According to TM, Cu2HgSeSiTe3 (Cm) (remark: doubtful: the gap is so narrow that the bands may be crossed or inverted) has a calculated minimum direct energy gap of 0.134 eV.

According to HLE17, N2SSeSr5 (Cm) has a calculated minimum direct energy gap of 1.748 eV.

According to PBEsol, AgF3Li2 (P-3m1) has a calculated minimum direct energy gap of 2.299 eV.

At the GAM level, Mg4S7Sn3 (Imm2) shows a calculated minimum direct energy gap of 0.920 eV.

According to HSE06, Bi2CuKO2Se2 (P-4m2) (in the AgCuBi2O2Se2 lattice) has a calculated minimum direct energy gap of 2.166 eV and an orientationally averaged effective hole mass (harmonic average) of 0.598 m0.

According to SCAN+rVV10, MgPbS2 (I-42d) has a calculated minimum direct energy gap of 2.021 eV.

According to r2SCAN, Al2Ga2N5Sc (I-4m2) (+0.5% (001) biaxial strain) has a calculated minimum direct energy gap of 2.957 eV.

At the DSH+SOC level, C4H7I2NS2 (Cc) shows a calculated minimum direct energy gap of 4.115 eV.